SevenNet-0 (machine-learned potential) predicts that Mg2Au3Ag4 (space group C2/m) has a volume per atom of 18 Å³ per atom.

PBEsol gives Cd₂SnSe₃S (space group Cm, no. 8) (+3.6% uniaxial deformation along [001], cell otherwise fixed) a harmonic mean of the directional hole effective masses of 0.398 mₑ, an elastic strain energy of 5.483 meV/atom and a longitudinal stress in uniaxial tension (+) or compression (−) of 1.877 GPa.

optPBE-vdW predicts that the Y-Ru-Al-Sn compound YRu₃AlSn (space group P-6m2, no. 187) has an average DOS within approximately ±0.4 eV of the Fermi level of 1.168 states/eV per atom.

PBEsol predicts that the magnesium mercury telluride MgHgTe₂ (space group Pmn2₁, no. 31) (+0.75% uniaxial deformation along [010]) has a calculated Eg of 0.6 eV.

AM05 predicts that the Hf-Mn-Zn compound HfMn₂Zn₃ (space group P4/mmm, no. 123) has a magnetic moment of 0.0 μB/atom.

r²SCAN+rVV10 predicts that the manganese rhenium oxide MnRe₂O₈ (space group P-3m1, no. 164) (remark: not the ground state) has a length of lattice vector a of 5.822 angstrom, a theoretical density of 5.311 g/cm3, a mean distance to the closest neighbouring atom of 1.758 angstrom, a minimum distance from Mn to its nearest neighbors of 2.096 angstrom and a distance from manganese to the furthest atom in its first coordination sphere of 2.096 angstrom. Experiment gives MnRe2O8 (P-3m1) a = 5.869, c = 6.076 Å (trigonal). Experiment gives MnRe2O8 (phase not stated) a density of 5.12 g/cm³.

MEAM (force field) gives the Pt-Al compound Pt₈Al (space group I4/mmm, no. 139) (-2% uniaxial deformation along [001]) a volume per atom of 15 Å³ per atom.

PBEsol predicts that the Fe-Pt-Co compound Fe₃Pt₂Co₃ (space group P-4m2, no. 115) has a magnetic moment of 1.7 μB/atom.

vdW-DF2 predicts that the barium strontium tin oxide BaSrSnO₄ (space group Cmcm, no. 63) (remark: doubtful) has a harmonic mean of the directional hole effective masses of 1.472 mₑ.

rVV10 predicts that CS2 (space group P42/mnm) (at 0.5 GPa) has a volume per atom of 24 Å³ per atom.

BEEF-vdW predicts that the platinum tin silicide Pt₂SnSi₂ (space group P6₃/mmc, no. 194) has a volume per atom of 18 Å³ per atom.

PBEsol predicts that the Fe-Rh-Al compound FeRhAl₂ (space group P4/mmm, no. 123) (fixed FeCoAl₂ cell) has a vL (polycrystal) of 7.870 km/s, a transverse wave speed cT in a polycrystalline solid of 4.421 km/s and a Debye temperature from elastic constants of 651.3 K.

HSE06 predicts that Hf₅ZrC₂P₂ (space group Amm2, no. 38) (biaxially strained by +3% in the (100) plane) has a calculated Eg of 0.0 eV.

GAM gives SrTe3 (space group P-421m) (at 1 GPa) a volume per atom of 35 Å³ per atom.

PBEsol predicts that the La-Ni-Au-In compound La₁₂NiAuIn₄ (space group P-62m, no. 189) has a calculated Eg of 0.0 eV.

PBEsol gives the Fe-Pd-Ti compound FePdTi₂ (space group P4/mmm, no. 123) a volume per atom of 14 Å³ per atom.

HSE06 gives the beryllium arsenide BeAs₂ (space group C2/c, no. 15) (under 4 GPa pressure) a length of lattice vector a of 10.49 angstrom, a cell length b of 10.49 angstrom, a cell parameter along the c axis of 8.229 angstrom, a theoretical density of 4.917 g/cm3, a mean distance to the closest neighbouring atom of 2.191 angstrom and a minimum distance from Be to its nearest neighbors of 2.167 angstrom.

r²SCAN predicts that Y₄Si₅Ge (space group C2/m, no. 12) (+0.5% uniaxial deformation along [001]) has a length of lattice vector a of 7.246 angstrom, a cell length b of 8.442 angstrom, a cell parameter along the c axis of 7.262 angstrom, a theoretical density of 4.641 g/cm3, a mean distance to the closest neighbouring atom of 2.688 angstrom and a minimum distance from Si to its nearest neighbors of 2.404 angstrom.

PBEsol gives LaSbS (space group Pmmn, no. 59) (fixed LaAsS cell) (remark: doubtful) a refractive index at a wavelength of 589 nm of 2.496 and an extinction coefficient κ (λ = 589 nm) of 1.947.

HSE06 predicts that the Gd-Ni-In compound GdNi₄In (space group F-43m, no. 216) (fixed UNi₄In cell) (remark: doubtful) has a calculated Eg of 0.0 eV.

r²SCAN gives Au₄BSi (space group C2/m, no. 12) a formation enthalpy of 0.3 eV per atom.

optB88-vdW predicts that the titanium tin platinum sulfide TiSnPtS₆ (space group P-31c, no. 163) has an electron band mass of 1.09 mₑ.

OFR2 predicts that LaCu3P2 (space group P-3m1) has a calculated Eg of 0.0 eV.

r²SCAN gives Ni4AuIn (space group C2/m) (at 5 GPa) a length of lattice vector a of 8.520 angstrom, a cell length b of 3.481 angstrom, a cell parameter along the c axis of 5.441 angstrom, a theoretical density of 11.86 g/cm3, a mean distance to the closest neighbouring atom of 2.534 angstrom and a minimum distance from Au to its nearest neighbors of 2.607 angstrom.